| Compound | Space group | Theory | Result |
|---|---|---|---|
| PtCs2F2Br2 | No. 25 | SevenNet-0 (machine-learned potential) | K_0 10 GPa |
| ScHf3Ta2 | P-62m | MACE-MPA-0 (machine-learned potential) | lowest zone-center optical phonon frequency (negative if imaginary) 39.85 cm-1 |